Calculated properties

bond cleavage in isolated MoO₂(NH₂)₂⁻ giving MoO₂(NH₂)⁻ + NH₂ | ωB97M-V//ωB97X-D3(BJ) (remark: not checked against measurements) | energy change on dissociation at 0 K: 3.20 eV
gas-phase dissociation SiPhF2⁺ → SiPhF⁺ + F | ωB97M-V//ωB97X-D3(BJ) (remark: not checked against measurements) | energy change on dissociation at 0 K: 6.33 eV
LaCl₂ + SH⁺ product channel in the gas-phase dissociation of LaCl₂(SH)⁺ | ωB97M-V//ωB97X-D3(BJ) (remark: not checked against measurements) | energy change on dissociation at 0 K: 5.49 eV
the gas-phase dissociation Sb(CF3)⁺ → Sb + CF3⁺ | ωB97M-V//ωB97X-D3(BJ) (remark: not checked against measurements) | energy change on dissociation at 0 K: 2.06 eV
gas-phase dissociation GeF4(SMe2)⁻ (in loosely held pieces) → GeF3(SMe2) + F⁻ | ωB97M-V//ωB97X-D3(BJ) (remark: not checked against measurements) | energy change on dissociation at 0 K: 3.04 eV
OH⁻ loss from SnF(OH)₃⁻ to form SnF(OH)₂ in the gas phase | ωB97M-V//ωB97X-D3(BJ) (remark: not checked against measurements) | energy change on dissociation at 0 K: 3.37 eV
the gas-phase dissociation Ni(EtCp)(OH)⁺ → Ni(OH)⁺ + EtCp | ωB97M-V//ωB97X-D3(BJ) (remark: not checked against measurements; spin-contaminated) | energy change on dissociation at 0 K: 3.96 eV
gas-phase dissociation Sn(hmds)⁺ → Sn + hmds⁺ (rearranged), hmds: bis(trimethylsilyl)amido | ωB97M-V//ωB97X-D3(BJ) (remark: not checked against measurements; an atom's spin-orbit lowering may be too small) | energy change on dissociation at 0 K: 3.06 eV